When an extra La atom in amorphous TaB2 (relaxed from the largest voids, mean over sites) is calculated with r²SCAN (remark: this method missed its lab check; a learned potential made the glass; other atoms move most in some hops; single hops understate the barrier to diffusion), the barrier of the easiest single hop is 4.16 eV and the solution energy at the easiest hop's saddle (against bulk La) is 7.45 eV. When an excess La atom in non-crystalline TiSi (seeded in the largest open-volume sites and relaxed, site-averaged) is calculated with PBEsol on r2SCAN geometries (remark: the same calculation in r2SCAN missed its lab check; a learned potential made the glass; some hops end in hardly any well; single hops understate the barrier to diffusion), the barrier of the easiest single hop is 2.33 eV and the solution energy at the easiest hop's saddle (against bulk La) is 3.23 eV. When an extra Sn atom in amorphous W50Si20N30 (relaxed from the largest voids, mean over sites) is calculated with PBEsol on r2SCAN geometries (remark: the same calculation in r2SCAN missed its lab check; a learned potential made the glass; other atoms move most in some hops; single hops understate the barrier to diffusion), the barrier of the easiest single hop is 2.12 eV and the solution energy at the easiest hop's saddle (against bulk Sn) is 3.48 eV. We ran RPBE on r2SCAN geometries on an excess Li atom in non-crystalline Ta39Al14N47 (seeded in the largest open-volume sites and relaxed, site-averaged) (remark: the same calculation in r2SCAN missed its lab check; a learned potential made the glass; other atoms move most in some hops; single hops understate the barrier to diffusion) and found that its barrier of the easiest single hop is 1.15 eV and its solution energy at the easiest hop's saddle (against bulk Li) is 1.00 eV. We ran RPBE on r2SCAN geometries on an excess Sn atom in non-crystalline Ru70Ta30 (seeded in the largest open-volume sites and relaxed, site-averaged) (remark: the same calculation in r2SCAN missed its lab check; a learned potential made the glass; single hops understate the barrier to diffusion) and found that its barrier of the easiest single hop is 1.68 eV. When an excess V atom in non-crystalline WSi2 (seeded in the largest open-volume sites and relaxed, site-averaged) is calculated with PBEsol on r2SCAN geometries (remark: the same calculation in r2SCAN missed its lab check; a learned potential made the glass; single hops understate the barrier to diffusion), the barrier of the easiest single hop is 1.43 eV and the solution energy at the easiest hop's saddle (against bulk V) is 0.71 eV. We ran PBEsol on r2SCAN geometries on an excess Au atom in non-crystalline Ru50Zr50 (seeded in the largest open-volume sites and relaxed, site-averaged) (remark: the same calculation in r2SCAN missed its lab check; a learned potential made the glass; single hops understate the barrier to diffusion) and found that its barrier of the easiest single hop is 1.02 eV. We ran PBEsol on r2SCAN geometries on an excess Bi atom in non-crystalline Cu50Ta50 (seeded in the largest open-volume sites and relaxed, site-averaged) (remark: the same calculation in r2SCAN missed its lab check; a learned potential made the glass; other atoms move most in some hops; single hops understate the barrier to diffusion) and found that its barrier of the easiest single hop is 1.04 eV.